Simulation summary

Compound  Space group  Functional  Compression modulus [GPa]
Pd4InGe  Pnma  r²SCAN  128
In2BiTe  R-3m  r2SCAN+rVV10  51
tetragonal HfAg<sub>3</sub>  No. 129  r²SCAN  103
Mn3Fe3Ga2  Pmmm  r²SCAN  122
hexagonal AlSe (aluminum monoselenide)  No. 187  r2SCAN+rVV10  31
rhombohedral Ni<sub>3</sub>InSnSe<sub>2</sub>  No. 166  GGA-PBEsol  90
Sr2La2O5  Cmce  r2SCAN+rVV10  114
Ba4Ta2O9  P63/m  r²SCAN  83
monoclinic Th<sub>2</sub>NiIr  No. 11  r²SCAN  118
tetragonal Sr<sub>2</sub>RhO<sub>4</sub> (distrontium rhodate)  No. 142  r²SCAN  131
rhombohedral ordered CdSe<sub>0.8</sub>S<sub>0.2</sub>  No. 160  r²SCAN  53
BaBeSiO4  Cm  r²SCAN  96